DFT results

r2SCAN gives AgCu2Se4Sn (space group I-42m, no. 121) a unit-cell parameter a of 5.792 angstrom and a c-axis lattice parameter of 11.39 angstrom.
PBEsol predicts that AlCo3Sc2 (space group P63/mmc, no. 194) has a unit-cell parameter a of 5.008 angstrom, a c-axis lattice parameter of 7.548 angstrom, a mass density of 5.951 g/cm3, a mean nearest-neighbour (NN) spacing of 2.504 angstrom and a minimum interatomic distance of 2.377 angstrom.